Simulation summary

At the r2SCAN level, intermetallic Ca2MgSn [#123] shows a resistivity times mean free path along worst axis of 53.8 ×10⁻¹⁶ Ω m².
According to r2SCAN, intermetallic Cr2Ni6Pt [#12] has a resistivity times mean free path along worst axis of 15.5 ×10⁻¹⁶ Ω m².
At the r2SCAN level, VFe8 [I4/mmm] shows a resistivity times mean free path along worst axis of 12.2 ×10⁻¹⁶ Ω m² and a spin polarisation of current of 22 %.
According to r2SCAN, SrPt4B4 [I4/m] has a resistivity times mean free path along worst axis of 31.7 ×10⁻¹⁶ Ω m².
At the r2SCAN level, Sc2RhIrAl4 [Amm2] shows a resistivity times mean free path along worst axis of 14.1 ×10⁻¹⁶ Ω m².
According to r2SCAN, the calcium platinum antimonide Ca2Pt6Sb [#12] has a resistivity times mean free path along worst axis of 20.1 ×10⁻¹⁶ Ω m².
At the r2SCAN level, intermetallic Pd8PtIn2 [#12] shows a resistivity times mean free path along worst axis of 18.4 ×10⁻¹⁶ Ω m².
According to r2SCAN, intermetallic TiRhPt2 [#123] has a resistivity times mean free path along worst axis of 11.5 ×10⁻¹⁶ Ω m².
At the r2SCAN level, the calcium gold antimonide Ca3Au9Sb2 [#71] shows a resistivity times mean free path along worst axis of 33.8 ×10⁻¹⁶ Ω m².
According to r2SCAN, intermetallic Y2Rh3Ir [#166] has a resistivity times mean free path along worst axis of 18.8 ×10⁻¹⁶ Ω m².
At the r2SCAN level, the tantalum chromium germanide TaCrGe [#62] shows a resistivity times mean free path along worst axis of 64.6 ×10⁻¹⁶ Ω m².
According to r2SCAN, intermetallic CaIn2 [#74] has a resistivity times mean free path along worst axis of 33.0 ×10⁻¹⁶ Ω m².
At the r2SCAN level, the lithium phosphide Li4P3 [#62] shows a resistivity times mean free path along worst axis of 743 ×10⁻¹⁶ Ω m².
At the r2SCAN level, Ce2ScB6C3 [#191] shows a resistivity times mean free path along worst axis of 16.9 ×10⁻¹⁶ Ω m².
According to r2SCAN, the calcium palladium germanide Ca2Pd3Ge2 [#12] has a resistivity times mean free path along worst axis of 176 ×10⁻¹⁶ Ω m².
According to r2SCAN, Ca5Pt2Ag [I4/mcm] has a resistivity times mean free path along worst axis of 23.9 ×10⁻¹⁶ Ω m².
According to r2SCAN, Ni2In-type MnFeGe [#194] has a resistivity times mean free path along worst axis of 11.5 ×10⁻¹⁶ Ω m² and a spin polarisation of current of 50 %.
According to r2SCAN, intermetallic SrCuAg [#119] has a resistivity times mean free path along worst axis of 25.8 ×10⁻¹⁶ Ω m².
According to r2SCAN, Fe2TiGe [P4/mmm] has a resistivity times mean free path along worst axis of 14.8 ×10⁻¹⁶ Ω m² and a spin polarisation of current of 43 %.
According to r2SCAN, intermetallic MnAu3 [#59] has a resistivity times mean free path along worst axis of 11.7 ×10⁻¹⁶ Ω m² and a spin polarisation of current of 38 %.
According to r2SCAN, Nb2BS [#194] has a resistivity times mean free path along worst axis of 17.9 ×10⁻¹⁶ Ω m².
At the r2SCAN level, intermetallic WMo3Fe8 [#156] shows a resistivity times mean free path along worst axis of 15.5 ×10⁻¹⁶ Ω m² and a spin polarisation of current of 7 %.
According to r²SCAN+rVV10, Au2AsTe [#8] has a resistivity times mean free path along worst axis of 78.9 ×10⁻¹⁶ Ω m².
At the r2SCAN level, intermetallic Mg2CoGa8 [#123] shows a resistivity times mean free path along worst axis of 14.2 ×10⁻¹⁶ Ω m².